Simulation summary

[transition-state theory on rev-vdW-DF2//r²SCAN+rVV10 (no better than guessing on published processes)] clean TiN(100) slab versus an a-Si₃N₄ slab with mixed termination (4.3 NH₂ + 4.3 NH per nm²), initial uptake of bis(ethylcyclopentadienyl)ruthenium after the inhibitor 1,2,4-triazole (100 Pa; a full layer wherever it stays), precursor pressure of 10 Pa (remark: this method missed its lab check on sticking probabilities; first steps on ideal surfaces, not a film's selectivity; one patch of a glass that a learned potential made; the slab has a lower form; this approach missed its lab check on selectivity; uptake on Si3N4 is rough; uptake on TiN(100) may be too low): log10 of the uptake rate on TiN(100) over that on Si3N4 (150 °C) = -13.7, log10 of the uptake rate on TiN(100) over that on Si3N4 (250 °C) = -11.0, log10 of the uptake rate on TiN(100) over that on Si3N4 (350 °C) = -9.1